DFT results

compound, symmetry, method, result
InRh2Sc2, No. 71, DFT-r2SCAN, interband imaginary permittivity ε″ at 0.5 eV 71; interband imaginary permittivity ε″ at 0.75 eV 26; interband imaginary permittivity ε″ at 1 eV 16; interband imaginary permittivity ε″ at 1.25 eV 15; interband imaginary permittivity ε″ at 1.5 eV 13; interband imaginary permittivity ε″ at 2 eV 17
ordered PtGa0.25Al0.75, No. 146, DFT-r2SCAN, interband imaginary permittivity ε″ at 3 eV 16; interband imaginary permittivity ε″ at 5 eV 7.5
SrAuO2, Pmma, DFT-r2SCAN, interband imaginary permittivity ε″ at 3 eV 4.0; interband imaginary permittivity ε″ at 5 eV 3.0
InAgBa2, No. 123, DFT-r2SCAN, interband imaginary permittivity ε″ at 0.5 eV 49; interband imaginary permittivity ε″ at 0.75 eV 33; interband imaginary permittivity ε″ at 1 eV 23; interband imaginary permittivity ε″ at 1.25 eV 21; interband imaginary permittivity ε″ at 1.5 eV 14; interband imaginary permittivity ε″ at 2 eV 11
Ga3Ir2Li3, No. 160, DFT-r2SCAN, interband imaginary permittivity ε″ at 0.5 eV 127; interband imaginary permittivity ε″ at 0.75 eV 55; interband imaginary permittivity ε″ at 1 eV 33; interband imaginary permittivity ε″ at 1.25 eV 25; interband imaginary permittivity ε″ at 1.5 eV 17; interband imaginary permittivity ε″ at 2 eV 11
Tl3Dy, No. 221, DFT-r2SCAN, interband imaginary permittivity ε″ at 0.5 eV 141; interband imaginary permittivity ε″ at 0.75 eV 52; interband imaginary permittivity ε″ at 1 eV 41; interband imaginary permittivity ε″ at 1.25 eV 35; interband imaginary permittivity ε″ at 1.5 eV 27; interband imaginary permittivity ε″ at 2 eV 17
ZnVY2N, No. 123, DFT-r2SCAN, interband imaginary permittivity ε″ at 3 eV 11; interband imaginary permittivity ε″ at 5 eV 7.4
Cu3Zn2Al8, Cmmm, DFT-r2SCAN, interband imaginary permittivity ε″ at 0.5 eV 79; interband imaginary permittivity ε″ at 0.75 eV 43; interband imaginary permittivity ε″ at 1 eV 37; interband imaginary permittivity ε″ at 1.25 eV 23; interband imaginary permittivity ε″ at 1.5 eV 27; interband imaginary permittivity ε″ at 2 eV 45
Ir2CrW, No. 139, DFT-r2SCAN, interband imaginary permittivity ε″ at 3 eV 31; interband imaginary permittivity ε″ at 5 eV 13
Pt2NiFe, No. 123, DFT-r2SCAN, interband imaginary permittivity ε″ at 0.5 eV 48; interband imaginary permittivity ε″ at 0.75 eV 39; interband imaginary permittivity ε″ at 1 eV 30; interband imaginary permittivity ε″ at 1.25 eV 28; interband imaginary permittivity ε″ at 1.5 eV 29; interband imaginary permittivity ε″ at 2 eV 28
In, P63/mmc, DFT-r2SCAN, interband imaginary permittivity ε″ at 3 eV 3.5; interband imaginary permittivity ε″ at 5 eV 0.84
SnCoU, No. 189, DFT-r2SCAN, interband imaginary permittivity ε″ at 0.5 eV 37; interband imaginary permittivity ε″ at 0.75 eV 28; interband imaginary permittivity ε″ at 1 eV 22; interband imaginary permittivity ε″ at 1.25 eV 27; interband imaginary permittivity ε″ at 1.5 eV 29; interband imaginary permittivity ε″ at 2 eV 27
Fe4YbGe2, No. 136, DFT-r2SCAN, interband imaginary permittivity ε″ at 0.5 eV 86; interband imaginary permittivity ε″ at 0.75 eV 54; interband imaginary permittivity ε″ at 1 eV 34; interband imaginary permittivity ε″ at 1.25 eV 26; interband imaginary permittivity ε″ at 1.5 eV 20; interband imaginary permittivity ε″ at 2 eV 15
Pd3Bi2, Ibam, DFT-r2SCAN, interband imaginary permittivity ε″ at 3 eV 13; interband imaginary permittivity ε″ at 5 eV 6.0
GaInPd2Ba, No. 129, DFT-r2SCAN, interband imaginary permittivity ε″ at 3 eV 6.6; interband imaginary permittivity ε″ at 5 eV 4.3
Ag5In, C2/m, DFT-r2SCAN, interband imaginary permittivity ε″ at 0.5 eV 58; interband imaginary permittivity ε″ at 0.75 eV 40; interband imaginary permittivity ε″ at 1 eV 23; interband imaginary permittivity ε″ at 1.25 eV 11; interband imaginary permittivity ε″ at 1.5 eV 6.5; interband imaginary permittivity ε″ at 2 eV 4.8